First-principles data

Compound, System, Functional, Remark, Segregation energy with respect to the interstitial solute in bulk Ru (negative if bound) [eV]
B at the (101̄1)[12̄10] symmetric tilt grain boundary of hcp Ru, "substituted for the most compressed Ru atom, one solute atom per 0.66 nm² of grain boundary", r²SCAN, this method missed its lab check, -0.14